Simulation summary

Q: What does r2SCAN give for rhombohedral NaBH₄ [R3]?
A: The ρ is 1.00 g/cc, the decomposition energy ΔEd (compound minus competing phases) is 22 meV atom⁻¹ and the crystal binding energy relative to isolated atoms is 3.13 eV/atom.
Experiment gives NaBH4 (Fm-3m) a density of 1.07 g/cm³.

Q: What does PBE give for trigonal WSe₂ [P31m]?
A: The ρ is 7.55 g/cc, the decomposition energy ΔEd (compound minus competing phases) is 148 meV atom⁻¹ and the crystal binding energy relative to isolated atoms is 4.96 eV/atom.
When WSe2 (P63/mmc) is measured, the cohesive energy is 5.13 eV per atom (heats of formation). When WSe2 (hexagonal, P63/mmc) is measured, the density is 9 g/cm³.

Task: estimate the PBE result for hexagonal TaVGeC [P6₃mc].
Answer: ρ 9.97 g/cc, decomposition energy ΔEd (compound minus competing phases) 11 meV atom⁻¹, crystal binding energy relative to isolated atoms 6.76 eV/atom and D(EF) 0.45 per eV per atom

Task: estimate the r2SCAN+U+rVV10 result for trigonal RbVWBr₆ [P3].
Answer: ρ 4.45 g/cc

Q: What does r2SCAN give for rock-salt TlBr [Fm3̄m]?
A: The ρ is 6.32 g/cc and the crystal binding energy relative to isolated atoms is 2.68 eV/atom.
Experiment gives TlBr (CsCl type, Pm-3m) a cohesive energy of 111.5 kcal/mol. Experiment gives TlBr (cubic, Pm-3m) a density of 7.5 g/cm³.

Task: estimate the PBE result for Be2PN3 [Imm2].
Answer: ρ 3.19 g/cc, decomposition energy ΔEd (compound minus competing phases) 16 meV atom⁻¹ and crystal binding energy relative to isolated atoms 5.43 eV/atom

Task: estimate the PBE result for BiSbO3 [I41md].
Answer: ρ 6.67 g/cc, decomposition energy ΔEd (compound minus competing phases) 23 meV atom⁻¹ and crystal binding energy relative to isolated atoms 4.14 eV/atom

Q: What does r2SCAN+rVV10 give for monoclinic Li₂Pt(OH)₆ [C2]?
A: The ρ is 4.67 g/cc and the crystal binding energy relative to isolated atoms is 3.95 eV/atom.

Q: What does r2SCAN give for hexagonal RbMg₃Co₂Tl₆ [P6/mmm]?
A: The ρ is 8.51 g/cc, the decomposition energy ΔEd (compound minus competing phases) is 146 meV atom⁻¹, the crystal binding energy relative to isolated atoms is 2.24 eV/atom and the D(EF) is 0.47 per eV per atom.

Task: estimate the PBEsol result for orthorhombic PaOs₂IrB₂ [Cmmm].
Answer: ρ 17.40 g/cc and D(EF) 0.59 per eV per atom

Q: What does rev-vdW-DF2 give for rhombohedral LiSn₂P₂ [R3̄m]?
A: The ρ is 4.59 g/cc, the decomposition energy ΔEd (compound minus competing phases) is 10 meV atom⁻¹ and the D(EF) is 0.22 per eV per atom.

Q: What does r2SCAN give for orthorhombic Cs₂LiRuO₄ [Cmc2₁]?
A: The ρ is 4.69 g/cc, the decomposition energy ΔEd (compound minus competing phases) is 32 meV atom⁻¹ and the crystal binding energy relative to isolated atoms is 4.11 eV/atom.

Task: estimate the r2SCAN result for monoclinic TbNbO₄ [P2/c].
Answer: ρ 5.87 g/cc and decomposition energy ΔEd (compound minus competing phases) 127 meV atom⁻¹

Task: estimate the r2SCAN result for tetragonal Ba₂CuO₂(CO₃) [I4̄2m].
Answer: ρ 5.59 g/cc, decomposition energy ΔEd (compound minus competing phases) 20 meV atom⁻¹ and crystal binding energy relative to isolated atoms 5.48 eV/atom

Q: What does r2SCAN give for hexagonal HfReNi₂B₂ [P6₂22]?
A: The ρ is 12.66 g/cc, the decomposition energy ΔEd (compound minus competing phases) is 120 meV atom⁻¹, the crystal binding energy relative to isolated atoms is 6.42 eV/atom and the D(EF) is 0.74 per eV per atom.

Q: What does r2SCAN+rVV10 give for TlF [Pbcm]?
A: The ρ is 9.07 g/cc and the crystal binding energy relative to isolated atoms is 3.51 eV/atom.
Experiment gives TlF (Pbcm) a density of 8.36 g/cm³ (293 K) and a cohesive energy of 582 kJ/mol (heats of formation).

Q: What does r2SCAN give for cubic LuAg₂Al [Fm3̄m]?
A: The ρ is 9.24 g/cc, the decomposition energy ΔEd (compound minus competing phases) is 15 meV atom⁻¹, the crystal binding energy relative to isolated atoms is 3.73 eV/atom and the D(EF) is 0.33 per eV per atom.

Task: estimate the r2SCAN result for monoclinic Zr₂Ni₇ [C2/m].
Answer: ρ 8.67 g/cc, decomposition energy ΔEd (compound minus competing phases) -7 meV atom⁻¹, crystal binding energy relative to isolated atoms 5.29 eV/atom and D(EF) 0.79 per eV per atom

Task: estimate the PBE result for tetragonal Li₂BaS₂ [I4/mmm] (spin-paired calculation).
Answer: ρ 3.50 g/cc and crystal binding energy relative to isolated atoms 3.88 eV/atom

Q: What does PBE give for orthorhombic SrIr₂B₂ [Fddd]?
A: The ρ is 10.58 g/cc, the decomposition energy ΔEd (compound minus competing phases) is -90 meV atom⁻¹, the crystal binding energy relative to isolated atoms is 6.38 eV/atom and the D(EF) is 0.19 per eV per atom.

Q: What does r2SCAN give for EuSiF6 [R-3]?
A: The ρ is 4.48 g/cc, the decomposition energy ΔEd (compound minus competing phases) is 35 meV atom⁻¹ and the crystal binding energy relative to isolated atoms is 5.23 eV/atom.

Task: estimate the r2SCAN+D4 result for monoclinic GaCl₃ [C2/m].
Answer: ρ 2.51 g/cc and decomposition energy ΔEd (compound minus competing phases) -154 meV atom⁻¹
When GaCl3 (triclinic, P-1) is measured, the density is 2.47 g/cm³.

Q: What does PBE give for beta-ReO₂?
A: The ρ is 11.39 g/cc, the decomposition energy ΔEd (compound minus competing phases) is 24 meV atom⁻¹, the crystal binding energy relative to isolated atoms is 6.16 eV/atom and the D(EF) is 0.32 per eV per atom.
When ReO2 (Pbcn) is measured, the density is 11.4 g/cm³ (orthorhombic, high-temperature form).

Task: estimate the r2SCAN+D4 result for orthorhombic MoTe₂.
Answer: ρ 7.39 g/cc, decomposition energy ΔEd (compound minus competing phases) 15 meV atom⁻¹ and D(EF) 0.20 per eV per atom
As measured, MoTe2 (2H (α), P63/mmc) has a density of 7.8 g/cm³.